LAK on r2SCAN geometries run on amorphous InGaZnO4 of low density (4.75 g/cm³), Ga atom (bonded to 4 O at 1.81 to 1.90 Å) (the lower in coupling of 2 such), defect-free, quenched sample 6 (remark: such values missed their lab check; a learned potential made the glass) finished: quadrupole coupling C_Q of ⁷¹Ga = -12.9 MHz
rev-vdW-DF2//r2SCAN+rVV10 run on methylated amorphous SiO2 (a model of SiOCH), with 2.8 Si-CH3 and 1.4 OH per nm², reaction C3H9Si* + H2 → C3H10Si + H* at a full inhibitor layer of hexamethyldisilazane (bound by SiMe3(NHSiMe3) + H* → SiC3H9* + SiC3H11N; 0.7 per nm²), 1.45 nm² cell (remark: r2SCAN+rVV10 missed its lab check on layers' densities and losses; one patch of a glass that a learned potential made; the slab may have a lower form) finished: activation barrier (from the adsorbed state) = 2.57 eV, transition-state energy (relative to the separated reactants) = 2.50 eV, reaction energy (from the separated reactants to the adsorbed products) = 0.88 eV, reaction energy (from the separated reactants to the separated products) = 1.33 eV, desorption energy of the gaseous product = 0.45 eV
optB88-vdW//rev-vdW-DF2 run on adsorbed CH3C(C)CHCCH2 on Ru(0001) (remark: the same calculation in rev-vdW-DF2 missed its lab check) finished: formation energy (against CH4(g) and H2(g)) = 4.53 eV